trigonal VSiC₂ (space group P3m1), (112̄0) surface, 6.2 Å film; GGA-PBEsol; E_surf 2.41 J/m^2
Ru3Ag (space group P4/mmm), (110) surface, 3.8 Å film; MACE-MPA-0 (machine-learned potential); E_surf 2.08 J/m^2
Ni (space group Fm-3m), (110) surface, 9.9 Å film; PET-OMat-S (machine-learned potential); E_surf 2.45 J/m^2; vs observed: Ni (Fm-3m): mean surface energy = 1.82 J/m²
CoNiSi (space group Pnma), (100) surface, 4.9 Å film; GGA-PBEsol; E_surf 2.51 J/m^2
NiSi2 (space group Fm-3m), (110) surface, 13.5 Å film; PET-OMat-S (machine-learned potential); E_surf 1.10 J/m^2
monoclinic Ru₄Cu₃Al₃ (space group C2/m), (100) surface, 14.5 Å film; PET-OMat-S (machine-learned potential); E_surf 1.38 J/m^2
cubic magnesium (space group Fm3̄m), (001) surface, 6.8 Å film; GGA-PBEsol (remark: doubtful: it includes the strain energy of another functional's geometry); E_surf 0.77 J/m^2; vs observed: Mg (P63/mmc): mean surface energy = 0.79 J/m²
Ti2Cu (space group I4/mmm), (001) surface, 21.2 Å film; GGA-PBEsol; E_surf 2.77 J/m^2
monoclinic tantalum diarsenide (space group C2/m), (100) surface, 4.1 Å film; GGA-PBE (remark: doubtful: it includes the strain energy of another functional's geometry); E_surf 1.05 J/m^2
orthorhombic SrCuO₂ (space group Cmcm), (001) surface, 6.0 Å film; DFT-LDA; E_surf 1.37 J/m^2
2H-aluminum phosphide, (101̄0) surface, 6.7 Å film; GGA-PBEsol; E_surf 0.85 J/m^2
B33 ZrNi (space group Cmcm), (001) surface, 12.2 Å film; SCAN (remark: doubtful: it includes the strain energy of another functional's geometry); E_surf 2.10 J/m^2